Computed values

Formula; Case; Theory; Remark; Result
N at the Σ3 (112)[11̄0] symmetric tilt grain boundary of bcc W; 0.74 nm² per solute atom; DFT (PBEsol); only its sign in r2SCAN was checked against measurements; Rice-Wang change in the work of separation per solute atom (negative if embrittling) (solute left where the cleavage finds it) -0.95 eV
rutile TiO₂ with 1 Ti replaced by Mg and 1 oxygen vacancy in a supercell of 8 formula units; most stable structure found, P1 symmetry, monodomain (110) film epitaxially constrained to RuO₂, axes referred to ideal rutile with a ≤ b, evaluated at fixed strain and 0 K; r2SCAN+rVV10 with PBEsol's Born charges and ε∞; "this method missed its lab check; for one orientation of the dopants; the cell is polar, so this may be a frozen ferroelectric's response; undoped rutile TiO2 comes out much too soft"; "mean static permittivity 126; static permittivity normal to the film 96.6; static permittivity along a 97.5; static permittivity along b 91.6; static permittivity along c 190"
Ge(100)-(2×1) surface made up of H–Ge–Ge–OH dimers with all OH groups on one side of the row; "band of the rock of CH3 bonded to N (the lower in wavenumber of 2 such; 3 modes per cell) at the reacting site after the step O-H* + Hf(NEtMe)4 → O-Hf(NEtMe)3* + HNEtMe, cell area 1.3 nm²"; DFT (PBEsol); "not checked against measurements; the product may have lower forms"; infrared intensity (per cell, field normal to the surface) 6.2 km/mol
isolated Mn adatom on the bare GaN(101̄0) surface; -; rev-vdW-DF2; the same calculation in r2SCAN+rVV10 missed its lab check on metal adatoms; adsorption energy from the free atom (negative if bound) -2.327 eV
Pca2₁ HfO₂ with La on 6.25% and Ta on 6.25% of the cation sites; (001) thin film under -2% biaxial strain, one quasirandom Hf₂₈La₂Ta₂O₆₄ supercell; r2SCAN meta-GGA; not checked against measurements; theoretical band gap (counting any defect levels) 4.16 eV
loss of the cyclo-CCHCHCHCHCH ligand from Mo(cyclo-CCHCHCHCHCH)(C₆H₆)* to the Mo(111) surface, leaving Mo(C₆H₆)*; -; r2SCAN+rVV10//rev-vdW-DF2; this method puts whole depositions too far uphill; reaction energy (each species adsorbed separately) -0.32 eV
B2 LuPd; -; HSE06 hybrid DFT; not checked against measurements; "ballistic conductance per area (across the (001) plane) 0.798 ×10¹⁵ S/m²; ballistic conductance per area (across the (110) plane) 0.901 ×10¹⁵ S/m²; ballistic conductance per area (across the (111) plane) 0.942 ×10¹⁵ S/m²; ballistic conductance per area (mean over all planes) 0.893 ×10¹⁵ S/m²"
gaseous Sn(NEt2)4; -; PBE0-D3(BJ); -; "dipole moment 0.48 D; HOMO energy -5.66 eV; theoretical HOMO-LUMO gap 5.44 eV; zero-point energy 1459.1 kJ/mol; standard entropy at 298 K 787 J/(mol K); harmonic wavenumber of the strongest infrared band 3122 cm-1"
reaction 3 MoH2Cp2(g) + SiH3N(CH3)2(g) → Mo3Si(s) + 6 CpH(g) + CH3NCH2(g) + 2 H2(g); -; CCSD(T) with measured sublimation enthalpies and rev-vdW-DF2's formation energy of the solid; -; reaction enthalpy at 298 K -0.32 eV
the reaction Co(Me-amd)* + H* → Co* + HMe-amd* on Si-terminated CoSi2(111); HMe-amd: N,N'-dimethylacetamidine, Me-amd: N,N'-dimethylacetamidinate; r2SCAN+rVV10//rev-vdW-DF2; this method puts whole depositions too far uphill; reaction energy (each species adsorbed separately) 0.51 eV
low-cristobalite SiO₂(101) surface with 4.9 F per 100 Å²; etch step (*O)3SiF + H2O(g) → (*O)2SiF(OH) + *OH (H2O breaking the Si-O back bond), 1.63 nm² surface cell; transition-state theory on r2SCAN+rVV10; this method missed its lab check on barriers; "log10 of the rate of crossing the barrier in s⁻¹ (from the gas at 1 Torr, per free site, 25 °C) -12.5; log10 of the rate of crossing the barrier in s⁻¹ (from the gas at 1 Torr, per free site, 250 °C) -6.2; log10 of the rate of crossing the barrier in s⁻¹ (from the gas at 1 Torr, per free site, 600 °C) -2.7; log10 of the rate constant of crossing the barrier in s⁻¹ (from the adsorbed state, 25 °C) -8.2; log10 of the rate constant of crossing the barrier in s⁻¹ (from the adsorbed state, 250 °C) 0.1; log10 of the rate constant of crossing the barrier in s⁻¹ (from the adsorbed state, 600 °C) 4.5"
Au_2 cluster on 1L-WSe₂; prior to any reaction with the substrate; rev-vdW-DF2; the same calculation in r2SCAN+rVV10 missed its lab check; energy of the heaped or upright form less the flat-lying form -0.36 eV
the gas-phase dissociative ionization e⁻ + NiCp2 → NiCp + Cp⁺ + 2 e⁻; -; B2GP-PLYP-D3(BJ)//ωB97X-D3(BJ); not checked against measurements; thermochemical threshold energy at 0 K 11.20 eV
the gas-phase dissociative electron attachment e⁻ + ReO(OH) → Re(OH) + O⁻; -; PBE0-D3(BJ)//ωB97X-D3(BJ); not checked against measurements; thermochemical threshold energy at 0 K 5.28 eV
the reaction SiHCl2* → SiHCl* + Cl* on Ni/Si-terminated NiSi(111); -; optB88-vdW//rev-vdW-DF2; the same calculation in rev-vdW-DF2 missed its lab check; activation barrier from the adsorbed reactant 0.35 eV
H₂O adsorbed on the Ru(0001) surface; -; detailed balance with unit sticking on optB88-vdW//rev-vdW-DF2; the same calculation in rev-vdW-DF2 missed its lab check on binding energies; "log10 of the desorption rate constant in s⁻¹ (200 °C) 9.0; log10 of the desorption rate constant in s⁻¹ (300 °C) 10.0; log10 of the desorption rate constant in s⁻¹ (400 °C) 10.6"
4H-SiC(0001), with one OH on each top Si atom; Hf atom (bonded to 4 O, and to 3 O of the surface) of intact adsorbed Hf(OMe)4, coverage 1.02 per nm²; r2SCAN ΔSCF on r2SCAN+rVV10 geometries; "not checked against measurements; an idealized termination; less sure for a transition metal in a compound"; "core-level Hf 4f7/2 binding-energy shift (relative to Hf bonded to 4 O in gaseous Hf(OMe)4) -0.56 eV; initial-state part of the Hf 4f7/2 shift (relative to Hf bonded to 4 O in gaseous Hf(OMe)4) 0.67 eV; final-state (screening) part of the Hf 4f7/2 shift (relative to Hf bonded to 4 O in gaseous Hf(OMe)4) -1.23 eV"
polar orthorhombic (Pca21) HfO₂ with Sb on 18.8% of the cation sites and compensating vacancies on 4.69% of the O sites; fully relaxed at zero stress, one Hf₂₆Sb₆O₆₁ special quasirandom structure, uniform switching path that exchanges the polar and spacer layers; r2SCAN+rVV10; "this method missed its lab check; another path to the same state is lower; real films switch at far lower fields"; "intrinsic coercive field from the path's steepest slope (forward) 8.7 MV/cm; intrinsic coercive field from the path's steepest slope (backward) 3.4 MV/cm"
HfO₂(1̄11) (monoclinic, hydroxylated, terminal OH 2.3/nm², bridging OH 2.3/nm²); "band of the skeletal bend at Si bonded to two C, N and O (mixed with the Hf-O stretch of O bonded to Hf and Si; the higher in wavenumber of 2 such; one mode per cell) at the reacting site after the step O-H* + SiMe2(NMe2)2 → O-SiMe2(NMe2)* + HNMe2, cell area 1.3 nm²"; r2SCAN+rVV10; "not checked against measurements; the product may have lower forms; less sure, as it couples to atoms that were held"; infrared intensity (per cell, field normal to the surface) 30 km/mol
butanal adsorbed on bare β-Mo2N(001); not dissociated, surface concentration 0.69E14 cm-2; vdW-DF2; "the same calculation in r2SCAN+rVV10 missed its lab check; the surface is metastable, as it has a lower form"; adsorption energy (negative if bound) -1.37 eV
amorphous In-Ga-Zn-O (In:Ga:Zn = 4:1:1); "Zn atom (neighbours O at 1.92, 1.98 and 2.06 Å; H at 1.74 Å; nearest metal Zn at 2.74 Å; 1.74 Å from the defect) at interstitial H (charge -1; as H on metal; nearest metals Zn at 1.7 Å, In at 2.3 Å, In at 2.4 Å, In at 2.5 Å and In at 3.0 Å)"; r2SCAN meta-GGA; "such values missed their lab check; a learned potential made the glass; usually not the lowest form at this charge; includes a lasting rearrangement of the glass; the sign means little, as η is near 1"; "quadrupole coupling C_Q of ⁶⁷Zn 23.6 MHz; field-gradient asymmetry η 0.89"
gas-phase dissociative electron attachment e⁻ + As(tBu)Cl2 → AsCl2 + tBu⁻; -; CCSD(T)//ωB97X-D3(BJ); not checked against measurements; thermochemical threshold energy at 0 K 2.58 eV
amorphous In-Ga-Zn-O (In:Ga:Zn = 3:1:2); "O atom (bonded to 4 In; 2.70 Å from the defect) at interstitial H (charge -1; as a hydroxyl; nearest metals In at 2.3 Å, In at 2.4 Å, In at 2.4 Å, In at 2.8 Å and In at 2.9 Å)"; LAK on r2SCAN geometries; "such values missed their lab check; a learned potential made the glass; it may ionize in a larger cell; metals trap two of the electrons, and in HSE06 such forms are almost never as stable as charge +1"; quadrupole coupling C_Q of ¹⁷O -1.18 MHz
Zr(OH)₃⁻ + Cl dissociation channel of electron attachment to an isolated ZrCl(OH)₃ molecule; -; PBE0-D3(BJ)//ωB97X-D3(BJ); not checked against measurements; thermochemical threshold energy at 0 K 4.88 eV